GGA-PBEsol predicts that Ni_{Al} in CsCl-type RuAl (remark: not checked against measurements) has a principal value of the isotropic elastic dipole tensor, P (positive = expansive) of -3.4 eV.

RPBE//r2SCAN+rVV10 predicts that the reaction HfCp(NMe2)3 → C11H22HfN3* + H* (by C-H scission; HfCp(NMe2)3 = (cyclopentadienyl)tris(dimethylamido)hafnium) on pristine Cu(111) (surface cell area 0.88 nm²) (remark: r2SCAN+rVV10 missed its lab check on barriers) has an energy of the transition state with respect to the separated reactants of 1.37 eV.

DLPNO-CCSD(T)/CBS//B3LYP-D4 plus ωB97M-V/SMD solvation gives the reaction HCl + Zn(OH)(OSn(OH)3)(H2O)2 → Sn(OH)4 + ZnCl(OH)(H2O)2 in water (1 molar in pure water, molecules treated as undissociated, explicit solvent omitted) (remark: checked against only a few measurements) a reaction free energy at 25 °C of -103.6 kJ/mol.

r2SCAN+rVV10 predicts that the etch step (*Ge)3GeCl + NH3(g) → (*Ge)3Ge(NH2) + HCl(g) (NH3 replacing Cl) on (111) surface of germanium with every outermost atom terminated by a single chlorine atom (cell area 1.25 nm²) (remark: its k-points omit Γ, so the gap may be too wide; other bonds change too) has a slab HOMO energy vs. vacuum after reaction, with any gas-phase product removed of -6.07 eV and a vacuum-referenced energy of the slab's lowest unoccupied state after reaction and desorption of any volatile product of -4.69 eV.

PBE0-D3(BJ) predicts that the gas-phase reaction AgCl(SMe2) → AgCl + Me2S has an Ag-L bond length in the reactant (L = leaving ligand, bound through S) of 2.365 Å, a summed Wiberg-Mayer bond order to the departing ligand of 0.36, a relaxed force constant of the bond that breaks of 104 N/m, an atoms-in-molecules (AIM) charge on the leaving ligand in the reactant of 0.21 e and a vertical electronic dissociation energy (unrelaxed fragments) of 138 kJ/mol.

harmonic transition-state theory on r2SCAN+rVV10//rev-vdW-DF2 gives the reaction CH3CH2OH* → CH2CH2OH* + H* on Mo(110) precovered with 5.3 Br per nm² (1.12 nm² cell) (remark: the same calculation in rev-vdW-DF2 missed its lab check on clean surfaces' barriers; the layer rearranges into a higher form than its reference, and a lower one may exist) a log10(kf/s⁻¹) at 200 °C of 2.1, a log10(kf/s⁻¹) at 300 °C of 3.7, a log10(kf/s⁻¹) at 400 °C of 4.8 and a lg(k_rev/s⁻¹) at 300 °C, site-normalised, unit coverages of 3.2.

r2SCAN+rVV10 gives the reaction O-[C4H12NSi]* + MoO2Br2 → O-MoOBr2(O[C4H12NSi])* at a full inhibitor layer of bis(dimethylamino)dimethylsilane (bound by SiMe2(NMe2)2 + H* → SiC4H12N* + C2H7N; 1.8 per nm²) on amorphous Al2O3 surface bearing 7.2 OH groups per nm² (surface cell area 1.11 nm²) (remark: not checked against measurements; from a constrained structure, not a true saddle; one patch of a glass that a learned potential made; the slab has a lower form) an energy of the transition state with respect to the separated reactants of 1.09 eV and an activation barrier from the adsorbed state of 2.41 eV.

transition-state theory on HSE06-D3(BJ)//r2SCAN+rVV10 predicts that the reaction [C4H12NSi]H* + MoO2Cl2 → [C4H12NSi]MoO2Cl* + HCl at a full inhibitor layer of bis(dimethylamino)dimethylsilane (bound by SiMe2(NMe2)2 + 2 H* → SiC4H13N* + C2H7N; 2.0 per nm²) on amorphous WO3 with 4.1 × 10¹⁴ OH/cm² (model of W native oxide) (in-plane cell area 1.46 nm², pressure of the gas 10 Pa) (remark: not checked against measurements; from a constrained structure, not a true saddle; one patch of a glass that a learned potential made; other bonds change too; the reference layer relaxed to a lower form; with estimated vibrations) has an Arrhenius activation energy at 400 °C, relative to the adsorbed state of 0.90 eV, a log10 of the surface reaction rate constant relative to the adsorbed state, k in s⁻¹, T = 400 °C of 6.5 and a decadic logarithm of the reaction probability per incident molecule at 400 °C of -4.7.

HSE gives O_i in a-In-Ga-Zn-O (In:Ga:Zn = 2:1:3) (at a site where it rests at charge 0 as a peroxide ion, with O bonded to Ga at 1.91 Å, In at 2.38 Å, and O bonded to Zn at 2.01 Å, Zn at 2.02 Å, Zn at 2.15 Å) (remark: a learned potential made the glass; not checked against measurements, and a related check on crystals missed; a single hole may be bound too weakly; one site in one model; includes a lasting rearrangement of the glass) an effective electron–electron correlation energy U of -1.21 eV.

PBEsol + Boltzmann transport predicts that face-centred cubic rhodium with a clean, flat (100) surface (in-plane cell area 116 Å²) (remark: the same calculation in r2SCAN missed its lab check) has a diffusivity of surface scattering, 1 - p (0 if perfectly specular) of 0.380, a thickness-normalized surface resistivity contribution, Δρ·t per surface, thick film of 2.55 μΩ cm nm, a non-specularity 1 − p of electron scattering, unrelaxed geometry (0 if specular) of 0.405 and a Δρ·d per surface, thick-film limit, p = 0 of 6.70 μΩ cm nm.

r²SCAN predicts that an O atom (bonded to 1 In and 3 Zn; 3.68 Å from the defect) at interstitial H (charge +1; as a hydroxyl; nearest metals Zn at 2.4 Å, Zn at 2.4 Å, Zn at 2.5 Å, Zn at 2.9 Å and Zn at 2.9 Å) in amorphous In-Zn oxide (In:Zn = 1:3) (remark: such values missed their lab check; a learned potential made the glass) has a ¹⁷O C_Q of -1.95 MHz and an electric-field-gradient (EFG) asymmetry η of 0.85.

LAK on r2SCAN geometries predicts that an In atom (bonded to 6 O; 3.39 Å from the defect) at interstitial H (charge -1; as a hydroxyl; nearest metals In at 2.7 Å, In at 2.8 Å, In at 2.9 Å, Ga at 2.9 Å and Ga at 2.9 Å) in In-Ga-Zn oxide (amorphous, 2:1:1 metal atomic ratio) (remark: such values missed their lab check, which had only other elements; a learned potential made the glass; metals trap two of the electrons, and in HSE06 such forms are almost never as stable as charge +1; includes a lasting rearrangement of the glass; the sign means little, as η is near 1) has a ¹¹⁵In quadrupolar coupling constant C_Q of -153 MHz.

RPBE//rev-vdW-DF2 gives CCHCHCC(ads) → CHCHC(ads) + C2(ads) on mixed-terminated (Al/Sc) Al3Sc(111) (remark: not checked against measurements; the surface itself rearranges) a reaction energy with each species adsorbed separately of 0.28 eV.

rev-vdW-DF2 predicts that solid Ga(hfac)3 (molecular crystal, P21/c symmetry, primitive-cell Z = 4, hypothetical structure with the Cr analogue as template) (remark: this method missed its lab check on differences between like compounds) has a ZPE correction to the sublimation energy of -3.7 kJ/mol.

r2SCAN+rVV10 gives tetragonal HfO2:Y,Ta (P42/nmc, 12.5% Y and 12.5% Ta relative to all cations) (stress-free, Hf24Y4Ta4O64 SQS supercell, one configuration) a mean qB(Y) of 2.27 e, a mean qB(Hf) of 2.74 e, a mean qB(Ta) of 3.00 e and a mean qB(O) of -1.36 e.

r2SCAN+rVV10 predicts that the polar o-phase of HfO2 (Pca2_1) with Si substituting 3.12% of the cations and 3.12% of the O sites left vacant without charge compensation (no applied stress, one quasirandom Hf31SiO62 supercell, single-domain homogeneous reversal by way of the T phase (P4_2/nmc)) (remark: this method missed its lab check; the tetragonal structure is distorted; real films switch at far lower fields) has an intrinsic coercive field from the maximum slope of the switching path, forward of 17.8 MV/cm and an intrinsic coercive field from the maximum slope of the switching path, backward of 15.0 MV/cm.

a collision-limit estimate on r2SCAN-D4//PBE0-D3(BJ) predicts that the gas-phase reaction WO2(OH)2 → WO2(OH) + OH (remark: not checked against measurements) has a log10 of the upper-bound first-order rate constant (s⁻¹) in the high-pressure limit at 200 °C of -35.7, a log10 of the upper-bound first-order rate constant (s⁻¹) in the high-pressure limit at 300 °C of -26.2 and a log10 of the upper-bound first-order rate constant (s⁻¹) in the high-pressure limit at 400 °C of -19.6.

RPBE//rev-vdW-DF2 predicts that Mo/N-terminated β-Mo2N(001) with adsorbed Mo(NH)I (remark: the same calculation in rev-vdW-DF2 missed its lab check; the program warned about an electronic state) has a formation energy w.r.t. Mo(s) + HI(g) + NH3(g) + H2(g) of -0.91 eV.

PBEsol on r2SCAN+rVV10 geometries predicts that an isolated TiO2(110) slab of 18 cation layers cleaved from bulk anatase (I41/amd) (unpassivated) (remark: not checked against measurements) has a specific surface energy (mean of both faces) of 1.20 J m⁻² and a magnitude of the vacuum-level step across the film of 0.00 eV.

DD-PBE0 on HSE06 geometries predicts that the V_{O}-V_{O} associate in monoclinic ZrO2 (charge +1, spin 1/2, on the O site with 4 Zr at a mean 2.21 Å and the O site with 3 Zr at a mean 2.09 Å, about C1 symmetry, nucleus: O with 3 Zr at 2.06 to 2.12 Å, 3.63 Å from the atom with the most spin) has a ¹⁷O Fermi contact term of -7.14 MHz, an anisotropic part b of the ¹⁷O hyperfine interaction (A∥ = a_iso + 2b) of -2.74 MHz, an eQV_zz/h at the ¹⁷O nucleus of 0.76 MHz and a spin density integrated over the atom's Voronoi cell of 0.039 electrons.

B2GP-PLYP-D3(BJ)//ωB97X-D3(BJ) gives the Br-loss channel forming ReBr3⁻ in DEA to gaseous ReBr4 (remark: not checked against measurements) a thermodynamic threshold energy at 0 K of 0.43 eV.

transition-state theory on rev-vdW-DF2//r2SCAN+rVV10 gives Hf(NO3)4 adsorbed on methylated amorphous SiO2 (a model of SiOCH), with 2.8 Si-CH3 and 1.4 OH per nm² (1.45 nm² cell, gas at 10 Pa) (remark: not checked against measurements; one patch of a glass that a learned potential made; the slab may have a lower form) a log₁₀ of the equilibrium fractional surface coverage of the undissociated molecule at 250 °C, reactions excluded of -8.5.

HSE06 on r2SCAN geometries gives an O atom (bonded to 1 Ga and 2 Zn; 3.69 Å from the defect) at an O vacancy (charge 0; the missing O was bonded to 2 Ga and 2 Zn; nearest metals Ga at 1.2 Å, Zn at 1.8 Å, Zn at 1.9 Å, Ga at 2.6 Å and Ga at 2.9 Å) in low-density a-InGaZnO4 model with ρ = 5.53 g·cm⁻³ (remark: such values missed their lab check; a learned potential made the glass) a ¹⁷O C_Q of 5.30 MHz.

LAK with a full core hole on r2SCAN geometries predicts that an O atom (neighbours Zn at 1.95 Å (which has 4 O), Zn at 1.96 Å (4 O), In at 2.16 Å (6 O), In at 2.51 Å (5 O)) in In-Ga-Zn oxide (amorphous, 2:1:2 metal atomic ratio) (defect-free, melt-quenched sample 3, broadened by 1 eV, energy scale aligned to the experimental peak of ZnO) (remark: such values missed their lab check; a learned potential made the glass) has an onset energy of the oxygen K-edge NEXAFS spectrum at the 0.25 Mb level of 531.28 eV, an O K-edge absorption centroid position in the 528–548 eV window of 538.53 eV, a 1st peak energy in O K-XANES (of 4 peaks) of 533.2 eV, a position of the 2nd of 4 oxygen K-edge absorption peaks of 536.8 eV, an O K-edge absorption peak energy (3rd of 4 peaks) of 540.1 eV and an O K-edge XAS peak position (4th of 4 peaks) of 546.3 eV.